Calculated properties

LAK on r2SCAN geometries gives an O atom (bonded to 1 Ga and 1 Zn; to 1 In, 1 Ga and 1 Zn without the defect; 1.48 Å from the defect) at interstitial H (charge +1; as a hydroxyl; nearest metals Zn at 2.5 Å, In at 2.6 Å, Ga at 2.6 Å, Zn at 2.6 Å and Zn at 2.8 Å) in amorphous InGaZnO4 of low density (4.75 g/cm³) (remark: such values missed their lab check; a learned potential made the glass; includes a lasting rearrangement of the glass) a C_Q (e²qQ/h) of ¹⁷O of -4.15 MHz.